Calculated properties

r²SCAN+rVV10 predicts that the ligand transfer F* + SiBr4 → Br* + SiFBr3, which hands Br to a top Hf atom (originally bonded to 5 F and 3 O) on fluorinated monoclinic HfO2(-111) surface at a F coverage of 18.3 nm⁻² (1.31 nm² surface cell) (remark: the starting site has a lower form; the surface is metastable, as it has a lower form) has a ZPE(TS) − ZPE(adsorbed state) of -0.01 eV, a zero-point correction to the apparent activation barrier, measured from the separated reactants of 0.00 eV and a ZPE correction to the adsorption energy before reaction of 0.01 eV.